First-principles data

TASK on r2SCAN+rVV10 geometries predicts that an MFM capacitor at V = 0 (film: Pca21 Hf0.5Zr0.5O2 (001), both electrodes: TiN (111) with Ti termination) (8 cation planes thick, ordered alloy, rock-salt TiN strained to the film, abrupt single-domain model, polarization relative to cubic fluorite, W in place of the metal of the electrode's first plane at the top interface, polarized away from the top interface) (remark: the same calculation in HSE06 missed its lab check; the film became distorted at an interface) has an electron barrier (interface that the polarization points away from) of 1.62 eV, an electron barrier (interface that the polarization points toward) of 0.52 eV, a hole barrier (interface that the polarization points away from) of 3.68 eV and a hole barrier (interface that the polarization points toward) of 4.78 eV.
PBEsol on r2SCAN+rVV10 geometries predicts that an MFM capacitor at V = 0 (film: Pca21 ZrO2 (001), both electrodes: TiN (111) with Ti termination) (8 cation planes thick, rock-salt TiN strained to fit the film, abrupt single-domain model, polarization counted from cubic fluorite, with 1 O removed for each outermost cation at its top interface, polarized toward the top interface) (remark: the same calculation in HSE06 missed its lab check; a band edge is near the Fermi level in r2SCAN+rVV10, so carriers may spill into the film; electrons in the film probably pin an interface's barrier; the film became distorted at an interface) has an electron barrier (interface that the polarization points away from) of 0.73 eV, an electron barrier (interface that the polarization points toward) of 0.16 eV, a hole barrier (interface that the polarization points away from) of 3.13 eV and a hole barrier (interface that the polarization points toward) of 3.70 eV.